Simulation summary

Calculations on the etch step (*Si)SiF3 + H2O(g) → *SiH + SiF3(OH)(g) (H2O breaking the last Si-Si back bond; once the site has reacted with 2 F2) on (110) surface of silicon with every outermost atom terminated by a single fluorine atom (computational cell spanning 1.25 nm² in the surface plane) with RPBE//r2SCAN+rVV10 (remark: r2SCAN+rVV10 missed its lab check on barriers; may include the relief of strain in an etched pit) yield a ΔE‡_rev (adsorbed products → TS) of 4.32 eV.
With ωB97M-V//r2SCAN+rVV10, we obtain for the reaction O-H* + O-AlBr2* → (O)2AlBr* + HBr (later ligand exchange; following O-H* + AlBr3 → O-AlBr2* + HBr; the grafted Al is bonded to one O and one OH of the surface) on amorphous SiO2 with 4.1 OH/nm² (cell cross-section 1.45 nm² parallel to the surface) (remark: r2SCAN+rVV10 missed its lab check on barriers; one patch of a glass that a learned potential made; other bonds change too) a ΔE‡_rev (adsorbed products) of 0.31 eV and an overall energy barrier including desorption (largest rise from any state to a later one) of 1.77 eV.